Formula, Space group, Functional, Result
MgCrO(PO4), C2/c, r2SCAN+U, mn* at 2° to the bc-plane normal 1.7 m0; effective electron mass in the b direction 3.4 m0; electron mass 2° off the c-axis 13 m0
Li2BeTiO4, I-4, DFT (r2SCAN), in-plane (ab) electron effective mass 23 m0; effective electron mass in the c direction 14 m0
Sr2Pt(OH)8, P2_1/c, DFT (r2SCAN), electron effective mass at 10° from the a axis 1.2 m0; electron effective mass at 10° from the normal to the ab plane 5.3 m0; effective electron mass in the b direction 16 m0
CaY2Po4, P2/m, r2SCAN+rVV10, effective electron mass in the b direction 0.24 m0; conduction-band effective mass along the [101] axis 0.29 m0; conduction-band effective mass along the [10−1] axis 2.4 m0
AlBr2Cl, Amm2, r2SCAN+rVV10, me* along a 0.55 m0; effective electron mass in the c direction 0.68 m0; effective electron mass in the b direction 0.75 m0
RhNb3(PO4)6, R3, DFT (r2SCAN), in-plane (ab) electron effective mass 7.0 m0; effective electron mass in the c direction 5.6 m0
Rb2ZnGe, Cmcm, DFT (r2SCAN), me* along a 0.43 m0; effective electron mass in the c direction 0.50 m0; effective electron mass in the b direction 0.55 m0
Y2In3UTe6, C2/m, r2SCAN+rVV10, me* along a 0.37 m0; effective electron mass in the b direction 0.40 m0; electron effective mass perpendicular to the ab plane 3.8 m0
Sr3Lu4O9, R3, DFT (r2SCAN), in-plane (ab) electron effective mass 0.47 m0; effective electron mass in the c direction 0.39 m0
C2HCuN4O2, P2_12_12_1, r2SCAN+rVV10, effective electron mass in the b direction 5.4 m0; me* along a 8.0 m0; effective electron mass in the c direction 9.9 m0
Rb4ZnSb2, R-3m, r2SCAN+rVV10, in-plane (ab) electron effective mass 0.28 m0; effective electron mass in the c direction 0.24 m0
C18H16BrN, P-1, r2SCAN+rVV10, mn* at 13° to the bc-plane normal 1.7 m0; me* at 21° from b 2.8 m0; electron mass 15° off the c-axis 4.2 m0